Computed values

[r²SCAN] Sr6RhAg2 (P21/c): resistivity–mean free path product along the worst axis = 66.2 ×10⁻¹⁶ Ω m²
[r2SCAN+rVV10] Li2PbPuBr8 (P-1): magnitude of m_s(Pu) with SOC = 3.82 μB, total spin magnetization with SOC = 3.87 μB per formula unit